Computed values

When Sm2Mo3O12 (C2/c) is calculated with r2SCAN, the ⟨q_Bader⟩(Sm) is 2.32 e, the ⟨q_Bader⟩(Mo) is 2.78 e and the ⟨q_Bader⟩(O) is -1.08 e.
We ran r2SCAN+U on K4PbPu3O12 (R-3, rhombohedral) and found that its ⟨q_Bader⟩(K) is 0.86 e, its ⟨q_Bader⟩(Pb) is 1.53 e, its ⟨q_Bader⟩(Pu) is 2.68 e and its ⟨q_Bader⟩(O) is -1.08 e.
When ScIr7 (Fm-3m, cubic) is calculated with r2SCAN, the ⟨q_Bader⟩(Sc) is 1.63 e and the ⟨q_Bader⟩(Ir) is -0.23 e.
When iron orthoniobate (I-4m2, tetragonal) is calculated with r2SCAN+U, the ⟨q_Bader⟩(Fe) is 1.95 e, the ⟨q_Bader⟩(Nb) is 2.92 e and the ⟨q_Bader⟩(O) is -1.22 e.
We ran r2SCAN+rVV10 on PaOCl (C2/m, monoclinic) and found that its ⟨q_Bader⟩(Pa) is 2.13 e, its ⟨q_Bader⟩(O) is -1.39 e and its ⟨q_Bader⟩(Cl) is -0.72 e.
We ran r2SCAN+rVV10 on TiSbTe4 (C2/m) and found that its ⟨q_Bader⟩(Ti) is 1.50 e, its ⟨q_Bader⟩(Sb) is 0.61 e and its ⟨q_Bader⟩(Te) is -0.53 e.
When Mg2CuAl3 (P63/mmc, hexagonal) is calculated with r2SCAN, the ⟨q_Bader⟩(Mg) is 1.56 e, the ⟨q_Bader⟩(Cu) is -2.26 e and the ⟨q_Bader⟩(Al) is -0.29 e.
We ran r2SCAN on ZrTi2Zn9 (R-3m, rhombohedral) and found that its ⟨q_Bader⟩(Zr) is 1.41 e, its ⟨q_Bader⟩(Ti) is 1.16 e and its ⟨q_Bader⟩(Zn) is -0.41 e.